Crystal & System & Method & WBI(Ta–O_leaving) & Charge of the central Ta in Knizia's intrinsic atomic orbital scheme [e] & q$_{IAO}$(leaving O) [e] \\
\hline
second intermediate in the aqueous cleavage of the Ta-O bond of TaO(OH)2-OTaO(OH)2 (a cluster model of Ta2O5) by oxalic acid & 3 further explicit waters, etchant at 1 mol/L, a path on which the metal first binds the new group; at this point: with the bond whole and a new group other than water on the metal & ωB97M-V/SMD//B3LYP-D4 & 0.99 & 2.00 & -0.77 \\